First-principles data

When GaCl3/α-Al2O3(0001) (clean surface) (intact molecule, surface coverage 0.73 nm^-2) is calculated with HSE06-D3//r2SCAN+rVV10 (remark: not checked against measurements; counts from the monomer, though the vapour can be largely dimers), the adsorption energy (negative if bound) is -4.74 eV.

When adsorption structure of H2O2 on dehydrated a-SiO2 bearing 1.4 free OH nm⁻² and strained, surface-exposed silicon atoms (intact molecule, surface coverage 0.69 nm^-2) is calculated with HSE06-D3//r2SCAN+rVV10 (remark: the same calculation in r2SCAN+rVV10 missed its lab check; one small patch, and a learned potential made the glass; the surface is metastable, as it has a lower form), the adsorption energy (negative if bound) is -1.01 eV.